Calculated properties

formula	system	functional	remark	segregation energy from a substitutional site in bulk RuAl (negative if bound) [eV]
Ta substituting for Ru at the Σ3 (112)[1-10] symmetric tilt grain boundary in CsCl-type RuAl	substituting on the most compressed Ru site, one solute atom per 0.87 nm²	r2SCAN	not checked against measurements; the host has moments that may be an artifact	0.10